r2SCAN+rVV10 run on clean (111) surface of rhodium, surface Rh atom (bonded to 9 Rh, and to Cl and Si of the adsorbate; 0.1 Å above the adsorbate-free surface's top heavy atom) beside the adsorbed product of the step SiCl4 → SiCl3* + Cl*, at a coverage of 1.01/nm² (remark: the product may have lower forms) finished: length of the shortest rhodium–rhodium bond = 2.63 Å, upper end of the Rh–Rh bond-length range = 2.75 Å, rhodium–chlorine bond distance to the adsorbate = 2.51 Å, rhodium–silicon bond distance to the adsorbate = 2.92 Å